Calculated properties

Compound	Symmetry	System	Method	Calculated band gap [eV]
C5H5NTe3	P-1	+2.4% biaxial strain in the (001) plane, other dimensions held	DFT-LDA	0.28
monoclinic InBi3STe5	Cm	-	optB88-vdW	0.79